Computed values

When the reaction CH2CNCH2* → CH2NC* + CH2* on Si-terminated CoSi2(111) is calculated with rev-vdW-DF2, the C···C distance in the TS, breaking bond is 2.01 Å, the magnitude of the TS imaginary frequency with the slab atoms held fixed is 156 cm⁻¹, the Bader charge on the adsorbate in the transition state (net) is -2.02 e and the ZPVE correction to the forward barrier height is -0.05 eV.